Computed values

Task: estimate the DFT-LDA result for WC-type vanadium(IV) carbide (-1% biaxial strain parallel to (0001)).
Answer: magnetization M 0.00 μB/atom

Task: estimate the DFT (PBE) result for MgCdZn2O4 in Pm (+3% biaxial strain in the (100) plane).
Answer: elastic strain energy 5.581 meV atom⁻¹ and half-trace of the in-plane stress tensor (compression negative) 2.180 GPa

Q: What does PBEsol+D3(BJ) give for Ga2TeSe in P-6m2?
A: The Hill shear modulus is 22.19 GPa, the VRH Young's modulus is 55.53 GPa, the c$_{11}$ is 88.67 GPa, the c$_{12}$ is 25.19 GPa and the c$_{13}$ is 15.97 GPa.

Q: What does DFT (PBEsol) give for zirconium(III) nitride in Fm$\bar{3}$m (lattice fixed to that of TiN)?
A: The c$_{44}$ is 125.8 GPa, the polycrystalline Poisson's ratio ν (Hill average) is 0.330, the polycrystalline longitudinal sound velocity is 10.40 km/s, the polycrystalline transverse sound velocity is 5.236 km/s and the Θ$_D$ (elastic) is 831.2 K.
Experiment gives unstrained ZrN (B1, Fm-3m) a Debye temperature of 515 K (calorimetric, computed per mole of metal atoms, not per mole of all atoms, low-temperature specific heat).

Task: estimate the DFT (PBE) result for InGaAl2N4 in P3m1.
Answer: E$_f$ -0.68 eV per atom

Q: What does r2SCAN meta-GGA give for Ba2SnTiO6 in Fm-3m?
A: The energy difference ΔE with respect to the P4mm phase is -0.90 meV atom⁻¹.

Task: estimate the optB88-vdW result for Si4GeC2Sn in Pm (+4.5% biaxial strain in the (100) plane, other dimensions held).
Answer: electronic DOS in a window of about ±0.2 eV centered on the Fermi energy 0.164 states/eV per atom, elastic strain energy 44.61 meV atom⁻¹ and half-trace of the in-plane stress tensor (compression negative) 8.402 GPa

Q: What does Stillinger-Weber (force field) give for ordered Hg$_{0.5}$Zn$_{0.5}$S in P3m1 (-1.2% biaxial strain parallel to (0001))?
A: The average volume per atom is 22.0 Å³/atom.

Task: estimate the DFT-LDA result for PtHfSiP in P4/nmm (remark: doubtful: it includes the strain energy of another functional's geometry).
Answer: E$_f$ -0.70 eV per atom

Q: What does rev-vdW-DF2 give for W$_3$NbSe$_5$Te$_3$ in Cm (+3% equibiaxial strain in (100), other strain components zero) (remark: doubtful)?
A: The electronic DOS in a window of about ±0.4 eV centered on the Fermi energy is 0.299 states/eV per atom.

Task: estimate the DFT (PBEsol) result for Pt3Al in Pm-3m (on the lattice of Pt3In).
Answer: calculated bandgap energy 0.00 eV

Q: What does GFN1-xTB (tight binding) give for elemental ruthenium (+2% equibiaxial strain in (0001), other strain components zero)?
A: The lowest zone-centre optic mode frequency (negative when imaginary) is 148.2 cm-1.